Calculated properties

ωB97M-V//ωB97X-D3(BJ) gives gaseous WOBr2⁻ (doublet, anion of: dibromooxotungsten) an electronic energy of the S = 3/2 state relative to the S = 1/2 state of 0.45 eV.
r2SCAN predicts that a Zn atom (neighbours O at 1.98, 2.01, 2.03 and 2.05 Å; nearest metal Zn at 3.14 Å; 2.38 Å from the defect) at interstitial H (charge +1; as a hydroxyl; nearest metals Zn at 2.3 Å, Zn at 2.4 Å, Zn at 2.4 Å, In at 2.5 Å and Ga at 3.0 Å) in In-Ga-Zn oxide (amorphous, 4:2:3 metal atomic ratio) (remark: not checked against measurements; a learned potential made the glass; without the cell's charged background, about 0.2 eV higher per unit of positive charge; with the core hole its sign may differ) has an initial-state Zn 1s core-level shift (CLS) from the mean Zn binding energy in the defect-free film of 0.67 eV and an initial-state contribution to the Zn 1s binding energy shift, referenced to the same atom with no defect present of 0.38 eV.